Computed values

Zr₃TaSe₈, neutral Se-site vacancy (V(Se)) (site 1 of 4) in a sheet, calculated in a cell of 36 atoms; r²SCAN; vertical distance between the top and bottom atoms 3.429 angstrom; average outward displacement of the defect's nearest neighbors 0.405 angstrom; greatest distance moved by any host atom 0.493 angstrom
PH₄I [P4/nmm], 2D form, 3 layers thick; HSE06+D3; vertical distance between the top and bottom atoms 13.97 angstrom; average interlayer spacing 4.591 angstrom
Sb₃AsS₆, neutral S-site vacancy (V(S)) (site 5 of 6) in a sheet, calculated in a cell of 40 atoms; PBEsol; vertical distance between the top and bottom atoms 5.301 angstrom; average outward displacement of the defect's nearest neighbors -0.241 angstrom; greatest distance moved by any host atom 0.247 angstrom
ScHCl [R3̄m], 2D form, 3 layers thick; r²SCAN+D3(BJ); vertical distance between the top and bottom atoms 23.29 angstrom; average interlayer spacing 8.779 angstrom
Ra₂TeH₂, (101) surface slab, thickness ≈ 8 Å, indices referred to the ordered cell, Cl substituted for the outermost H; PBEsol; vertical distance between the top and bottom atoms 8.076 angstrom; nearest-neighbor distance between a substituted site and the rest of the film 3.076 angstrom
HgI2, neutral I vacancy (site 1 of 3) in a sheet, 24-atom cell; r²SCAN; vertical distance between the top and bottom atoms 6.978 angstrom; average outward displacement of the defect's nearest neighbors 0.979 angstrom; greatest distance moved by any host atom 0.981 angstrom
HfVS₂Se₂, neutral Se-site vacancy (v(Se)) in a sheet, calculated in a cell of 36 atoms; PBEsol; vertical distance between the top and bottom atoms 3.391 angstrom; average outward displacement of the defect's nearest neighbors 0.424 angstrom; greatest distance moved by any host atom 0.445 angstrom
Nb₃WSe₈, neutral Se-site vacancy (V(Se)) (site 3 of 4) in a sheet, calculated in a cell of 36 atoms; r²SCAN; vertical distance between the top and bottom atoms 3.454 angstrom; average outward displacement of the defect's nearest neighbors 0.236 angstrom; greatest distance moved by any host atom 0.595 angstrom
Cu₂SnBr₆, neutral Br-site vacancy (V(Br)) in a sheet, calculated in a cell of 36 atoms; r²SCAN; vertical distance between the top and bottom atoms 3.889 angstrom; average outward displacement of the defect's nearest neighbors 0.660 angstrom; greatest distance moved by any host atom 1.196 angstrom
Hf3PtS8, neutral Pt-on-Hf antisite (site 1 of 2) in a sheet, 36-atom cell; HSE06; vertical distance between the top and bottom atoms 2.950 angstrom; average outward displacement of the defect's nearest neighbors -0.140 angstrom; greatest distance moved by any host atom 0.241 angstrom
ZrTi₂Sn₂Se₁₀, neutral Ti-site vacancy (V(Ti)) in a sheet, calculated in a cell of 30 atoms; r²SCAN; vertical distance between the top and bottom atoms 3.743 angstrom
NiSeS, N substituting for S in a sheet, 12.5% N; r²SCAN; vertical distance between the top and bottom atoms 7.026 angstrom; ⟨d_NN⟩ (dopant site, 4-fold coordination) 2.068 angstrom; per-atom area change ΔA/A_0 0.101 %
Cs₂HOCl, (010) surface slab, thickness ≈ 9 Å, indices referred to the ordered cell, Tl substituted for the outermost Cs; PBEsol; vertical distance between the top and bottom atoms 8.582 angstrom; nearest-neighbor distance between a substituted site and the rest of the film 2.524 angstrom
Ti₂SiAsTe₂, neutral Te-site vacancy (V(Te)) in a sheet, calculated in a cell of 24 atoms; r²SCAN; vertical distance between the top and bottom atoms 6.658 angstrom; average outward displacement of the defect's nearest neighbors 0.116 angstrom; greatest distance moved by any host atom 0.118 angstrom
ZrTi₃Se₈, neutral Se-site vacancy (V(Se)) (next to 2 Ti and 1 Zr) in a sheet, calculated in a cell of 36 atoms; r²SCAN; vertical distance between the top and bottom atoms 3.302 angstrom; average outward displacement of the defect's nearest neighbors 0.396 angstrom; greatest distance moved by any host atom 0.413 angstrom
LaHCl₂ [R3m], 2D form, 2 layers thick; HSE06+D3; vertical distance between the top and bottom atoms 10.16 angstrom; average interlayer spacing 6.624 angstrom